Simulation summary

Calculations on wurtzite zinc monoselenide ((10-10)-plane biaxial strain: +2.4%, cell clamped out of plane) with Stillinger-Weber (force field) yield a lowest optical phonon at the zone centre (negative if imaginary) of 84.14 cm⁻¹.
With DFT-LDA, we obtain for Pb8SnSiGe2 (space group I4/mmm) a lowest optical phonon at the zone centre (negative if imaginary) of 33.53 cm⁻¹.
Calculations on PbGeSi4N8 (space group Pm) with GGA-PBEsol yield a lowest optical phonon at the zone centre (negative if imaginary) of 52.71 cm⁻¹.
With GGA-PBEsol, we obtain for Sr2HfZrO6 (space group P4/mmm) (same cell size and shape as Ba2HfZrO6) a lowest optical phonon at the zone centre (negative if imaginary) of -71.69 cm⁻¹, a mean electronic relative permittivity of 4.546, a long-wavelength refractive index (mean over directions) of 2.132 and a birefringence (extraordinary less ordinary index) of -0.002.
Calculations on ZrZn2Ge (space group P4/mmm) with SevenNet-0 (machine-learned potential) yield a lowest optical phonon at the zone centre (negative if imaginary) of 63.02 cm⁻¹.
With PET-OMAD-S (machine-learned potential), we obtain for L12 PdCu3 (space group Pm-3m) (+1% biaxial strain in the (111) plane) a lowest optical phonon at the zone centre (negative if imaginary) of 137.7 cm⁻¹.
Calculations on L21 VFe2Al (uniaxial strain ε = -4.5% along [001]) with DFT-LDA yield a lowest optical phonon at the zone centre (negative if imaginary) of 249.1 cm⁻¹.
Calculations on Cu2ZnZrS4 (space group I-4) with revPBE yield a lowest optical phonon at the zone centre (negative if imaginary) of 66.70 cm⁻¹.
With PET-MAD-S 1.6 (machine-learned potential), we obtain for CoNi3Si8 (space group Pmmm) a lowest optical phonon at the zone centre (negative if imaginary) of 143.8 cm⁻¹.
With PET-OMat-S (machine-learned potential), we obtain for Ni3Ag2Cu7 (space group P-4m2) a lowest optical phonon at the zone centre (negative if imaginary) of 78.69 cm⁻¹.
Calculations on NbVN2 (space group Pmm2) (+1.6% biaxial strain in the (001) plane, other dimensions held) with r²SCAN yield a lowest optical phonon at the zone centre (negative if imaginary) of 254.7 cm⁻¹.
Calculations on TiReSi (space group P-62m) (uniaxial strain ε = +1% along [0001]) with r²SCAN yield a lowest optical phonon at the zone centre (negative if imaginary) of 147.6 cm⁻¹.